| Compound | Space group | Case | Functional | Remark | ²⁵Mg nuclear quadrupole coupling constant [MHz] |
|---|---|---|---|---|---|
| magnesia | Fm-3m, cubic | Mg-site Hg, charge +2, spin 1, about Oh symmetry, nucleus: Mg with 6 O at 2.05 to 2.16 Å, 3.05 Å from the atom with the most spin, mean of 12 alike | PBEsol on HSE06 geometries | the sign means little, as η is near 1 | 2.13 |